Compound & Space group & Method & Result & expt. \\
\hline
LaGa$_2$P$_3$ & P3m1 & r2SCAN+rVV10 & density 4.55 g/cm³; energy above competing phases 82 meV/atom; cohesive energy 4.36 eV/atom; states at Fermi level 0.07 per eV per atom & - \\
FeBr2 & Pbcn & r2SCAN+U+rVV10 & density 4.88 g/cm³ & FeBr2 (C6, P-3m1): density 4.636 g/cm³ \\
Ca5Fe6O14 & Cm & r2SCAN meta-GGA & density 3.67 g/cm³; energy above competing phases 38 meV/atom; cohesive energy 5.44 eV/atom & - \\
Co$_2$Al$_2$Si & P$\bar{3}$m1 & r2SCAN meta-GGA & density 5.26 g/cm³; energy above competing phases 31 meV/atom; cohesive energy 4.71 eV/atom; states at Fermi level 0.59 per eV per atom & - \\